Calculated properties

- orthorhombic Sn₈CuAu [No. 21], -1% biaxial strain in the (001) plane: optB88-vdW volume 25 Å³ per atom
- tetragonal ZnPdMg₂ [No. 123], -0.5% uniaxial strain along [001]: DFT (PBEsol) volume 16 Å³ per atom